CoFe3Mn3 (space group R3m, No. 160), (11-20)-oriented surface, 6.1 Å film by optPBE-vdW (remark: not the ground state; doubtful) => net magnetic moment μ 1.16 μB/atom
Bi2FeF8 (space group C2/m, No. 12), (010)-oriented surface, 11.0 Å film by HSE06 => net magnetic moment μ 0.36 μB/atom
Sn2V2S5Se3 (space group Cm, No. 8) by HSE06+D3(BJ) (remark: doubtful: the cells may be in different spin or electronic states, so their differences needn't come from the stated change) => net magnetic moment μ 0.23 μB/atom
Pt2Co (space group I4_1/amd, No. 141), (110)-oriented surface, 6.7 Å film by r2SCAN => net magnetic moment μ 0.98 μB/atom
Co3Rh (space group P6_3/mmc, No. 194), (0001)-oriented surface, 4.1 Å film by r2SCAN => net magnetic moment μ 1.69 μB/atom
Pt2MnZr, (100)-oriented film, about 8 Å thick, with Fe for the outermost Mn by r2SCAN => net magnetic moment μ 0.93 μB/atom
IrCrVSi (space group F-43m, No. 216), (110)-oriented surface, 6.2 Å film by v2-sregTM (remark: doubtful) => net magnetic moment μ 0.40 μB/atom
DyCuSi (space group P63/mmc), (11-20) surface, 4.1 Å film by PBEsol => net magnetic moment μ 1.62 μB/atom
Ni8PtCo2 (space group C2/m, No. 12), (001)-oriented surface, 10.7 Å film by BEEF-vdW => net magnetic moment μ 0.83 μB/atom
Ga2Fe6B (space group P-62m, No. 189) by r2SCAN => net magnetic moment μ 1.67 μB/atom
MoO2 (space group Fm-3m), (311) surface, 8.9 Å film by PBEsol => net magnetic moment μ 0.66 μB/atom
Li2NiO2 (space group P-3m1), (0001) surface, 14.8 Å film by r2SCAN => net magnetic moment μ 0.40 μB/atom
gadolinium vanadate (GdVO4) (space group I4_1/a, No. 88) by PBEsol+SOC => net magnetic moment μ 1.16 μB/atom
FePd5Cu6 (space group Immm), (001) surface, 11.5 Å film by GAM => net magnetic moment μ 0.32 μB/atom
PdCo6Cu (space group Amm2, No. 38) by BEEF-vdW => net magnetic moment μ 1.32 μB/atom
PdCoTi2 (space group P4/mmm, No. 123), (110)-oriented surface, 5.9 Å film by PBEsol => net magnetic moment μ 0.00 μB/atom
RbLiRuF6 (space group P312), (11-20) surface, 10.6 Å film by r2SCAN+rVV10 => net magnetic moment μ 0.33 μB/atom
SnFeLa2O6 (space group R-3, No. 148), (11-20)-oriented surface, 8.7 Å film by HSEsol (remark: not the ground state) => net magnetic moment μ 0.47 μB/atom
CrTl2NaCl6 (space group P-3m1, No. 164) by TASK => net magnetic moment μ 0.30 μB/atom
NiCo2Fe4Mn3 (space group Pmmm, No. 47), (110)-oriented surface, 4.0 Å film by PBEsol (remark: doubtful) => net magnetic moment μ 1.70 μB/atom
RbNiBr3 (space group P63/mmc) by optPBE-vdW (remark: not the ground state) => net magnetic moment μ 0.40 μB/atom
Mn2MoB4 (space group Immm, No. 71), (100)-oriented surface, 4.5 Å film by LDA => net magnetic moment μ 0.59 μB/atom
BaNbRhO6 (space group P312), (11-20) surface, 7.9 Å film by r2SCAN => net magnetic moment μ 0.07 μB/atom
Co3Ti (space group R-3m, No. 166), (0001)-oriented surface, 18.4 Å film by PBEsol => net magnetic moment μ 0.69 μB/atom